We ran SevenNet-l3i5 (machine-learned potential) on CoGaAl (F-43m) and found that its Hill-averaged shear modulus GH is 26.93 GPa, its modulus of elasticity (Hill average) is 74.47 GPa, its elastic modulus C11 is 136.9 GPa, its elastic modulus C12 is 90.12 GPa, its elastic modulus C44 is 29.58 GPa and its Poisson's ratio (Voigt–Reuss–Hill average) is 0.383.

When PtNiGeSi (Pmn2_1) (+0.8% uniaxial deformation along [001]) is calculated with DFT-PBEsol, the mean density of states in a window of roughly ±0.2 eV centred on EF is 0.272 states/eV per atom, the E(ε) − E(0) is 0.445 meV atom⁻¹ and the uniaxial stress (tension positive) is 1.224 GPa.